[DFT (r2SCAN)] Mn₂Fe₃Al₃ (No. 47): magnetic moment = 1.61 μB per atom
[vdW-DF-C09] TaMnNi₅Rh (No. 47), under uniaxial strain of +1.6% in the [010] direction, other dimensions fixed: magnetic moment = 0.53 μB per atom
[DFT (PBEsol)] MnNi₂Al₄ (No. 166), lattice parameters set to MnPt₂Al₄ values: magnetic moment = 0.34 μB per atom
[SCAN] Cr₃Al₄ (No. 139), biaxially strained by -1.6% in the (001) plane: magnetic moment = 0.30 μB per atom